At the r2SCAN ΔSCF level, a hydroxyl's O at an O vacancy holding two H (charge +2) in amorphous In-Zn oxide (In:Zn = 1:2) (remark: a learned potential made the glass) shows a scatter (1σ) of the core-level O 1s binding-energy shift (over 7 sites) of 0.39 eV.